Computed values

Pt5Ga2Al (Pbam) by r2SCAN meta-GGA -> width of the hyperbolic frequency range 0.00 eV, average imaginary part of the interband relative permittivity (800–2500 nm) 38
YNi4Zn8 (I4/mmm) by r2SCAN meta-GGA -> width of the hyperbolic frequency range 0.00 eV, average imaginary part of the interband relative permittivity (800–2500 nm) 30